Simulation summary

Within SCAN, Hf2MoPd [P4/mmm] is found to have a D(E) averaged from about 0.2 eV below to about 0.2 eV above EF of 0.594 states/eV per atom and an average Fermi velocity of 4.332 10⁵ m/s.
VSn2S2Se4 [P3m1] (lattice fixed to that of TaSn2S2Se4) was studied in rev-vdW-DF2, where its D(E) averaged from about 0.2 eV below to about 0.2 eV above EF equals 0.496 states/eV per atom, its spin polarisation in the vicinity of the Fermi level equals 73.43 % and its largest on-site spin moment equals 1.368 μB.
Within DFT (LDA), 1T-silicon ditelluride [P-3m1] is found to have a D(E) averaged from about 0.2 eV below to about 0.2 eV above EF of 0.467 states/eV per atom and an average Fermi velocity of 5.756 10⁵ m/s.
Within HSEsol, hcp hafnium [P63/mmc] (+0.5% (10-10) biaxial strain) is found to have a D(E) averaged from about 0.2 eV below to about 0.2 eV above EF of 0.495 states/eV per atom, an average Fermi velocity of 5.460 10⁵ m/s, a strain energy of 0.622 meV per atom and a half-trace of the in-plane stress tensor (compression negative) of 0.975 GPa.